Simulation summary

GGA-PBEsol run on GeTe (P63/mmc), (10-10) surface, 11.0 Å film (remark: doubtful) finished: density of electronic states g(E) within roughly 0.2 eV on either side of the Fermi level = 0.252 states/eV per atom